Simulation summary

formula	system	functional	remark	E(most strongly bound state found) − E(separated reactants) [eV]	ΔE from the most strongly bound state found to the isolated products [eV]
α-AlF3(11-20) surface	ligand transfer F* + HI → I* + HF, which hands I to a top Al atom (originally bonded to 5 F), 1.39 nm² supercell	r2SCAN+rVV10	not checked against measurements	-1.01	1.37
fluorinated In2O3(111) surface of the bixbyite phase at a F coverage of 3.4 nm⁻²	ligand transfer F* + HBr → Br* + HF, which hands Br to a top In atom (originally bonded to 3 O and 3 F), 1.78 nm² supercell	rev-vdW-DF2//r2SCAN+rVV10	not checked against measurements	-1.70	0.92